Calculated properties

Within PBEsol ΔSCF on r2SCAN+rVV10 geometries, an N atom (in C8H24N4Ta; bonded to 2 C and Ta, and to Ti of the surface; one of 3 alike) of the adsorbed product of the step Ta(NMe2)5 → Ta(NMe2)4* + NMe2* on bare (101) surface of anatase TiO2 (coverage 0.86 per nm²) (remark: its lab check passed, but had no case like this; the product may have lower forms) is found to have a N 1s BE (vs. E_vac of the adsorbate-free surface, one-point calibration to experiment) of 403.79 eV.

Within rev-vdW-DF2, CoCp2 adsorbed on bare Pd(111) (coverage 0.95 per nm², intact) (remark: partly dissociated, with a bond stretched by over 18%) is found to have a shortest bond length between an Co atom of the adsorbate and an Pd atom of the surface of 2.39 angstrom.

The band of the O-H stretch of weakly hydrogen-bonded OH bonded to Si (the lower in wavenumber of 2 such; one mode per cell) at the reacting site before the step O-SiMe3* + AlMe3 → O-AlMe2* + SiMe4 (earlier: SiMe3(NMe2) binds at O-H and loses NMe2 as HNMe2) on α-cristobalite SiO2(101) with 4.9 single silanols per nm² (1.6 nm² cell) was studied in GGA-PBEsol, where its average bond length for the stretching mode equals 0.984 angstrom.

F on O's site next to a vacancy of O in ZrSiO4 (space group I41/amd) (charge 0, spin 1/2, about Cs symmetry, nucleus: Si with 2 O at 1.68 Å, with the most spin) was studied in HSE06 hybrid DFT (remark: this charge is never the stable one; the isotropic part lacks core polarization), where its smallest-magnitude principal value of the ²⁹Si hyperfine tensor equals 58.3 MHz, its ²⁹Si A-tensor principal component of second-largest magnitude equals 63.8 MHz and its ²⁹Si A-tensor eigenvalue of greatest magnitude equals -85.2 MHz.